Compound & Symmetry & System & Method & Orientation-averaged phonon thermal conductivity at 300 K from r²SCAN Boltzmann transport calculations [W m⁻¹ K⁻¹] & 300 K lattice thermal conductivity (LTC) in the lowest-κ direction from r2SCAN Boltzmann transport calculations [W m⁻¹ K⁻¹] & r2SCAN Boltzmann-transport lattice thermal conductivity anisotropy (highest/lowest direction) at 300 K & Mean phonon Γ/ω at 300 K (r2SCAN BTE) [%] & off-diagonal share of the lattice thermal conductivity at 300 K from r2SCAN Boltzmann transport [%] \\
\hline
HfRb$_{2}$Te$_{3}$ & P2$_{1}$/c, No. 14 & temperature: 300 & Boltzmann equation in r2SCAN+rVV10 & 0.38 & 0.26 & 2.21 & 6.53 & 42.43 \\